Computed values

Formula  System  Functional  Remark  Result
CoCp(CO)2 adsorbed on amorphous HfO2 with 6.7 F per nm²  coverage 0.84 per nm², intact  rev-vdW-DF2//r²SCAN+rVV10  not checked against measurements; one small patch, and a learned potential made the glass; the surface is metastable, as it has a lower form  adsorbate binding energy E_b (more negative = stronger binding) -1.00 eV
Ni(tmeda)Cl2 adsorbed on Al/Ni-terminated NiAl(110) precovered with 3.0 CH3CH(CH2)CH3 per nm²  1.64 nm² cell, tmeda: tetramethylethylenediamine  optB88-vdW//rev-vdW-DF2  the same calculation in rev-vdW-DF2 missed its lab check on clean surfaces  adsorption energy ΔE_ads (exothermic negative) -1.60 eV; change in E_ads with respect to the pristine surface (positive = less strongly bound) 0.16 eV
MoO2Br2 adsorbed on Si-terminated tetragonal MoSi2(112) precovered with 6.5 CH3 per nm²  simulation cell of 1.24 nm² in the surface plane  rev-vdW-DF2  this method missed its lab check on clean surfaces; the surface itself rearranges; the layer rearranges into a higher form than its reference, and a lower one may exist; it may split as it lands; the layer has a lower arrangement that the search missed; may include a further rebuilding of the surface  adsorption energy ΔE_ads (exothermic negative) -1.50 eV
CoCp2 adsorbed on AlN(0001), with NH2 on three in four of the top Al atoms and NH3 on the rest  adsorbed as the whole molecule, 1.00 per square nanometre  rev-vdW-DF2//r²SCAN+rVV10  not checked against measurements; the slab has an unscreened polarization field  adsorbate binding energy E_b (more negative = stronger binding) -0.45 eV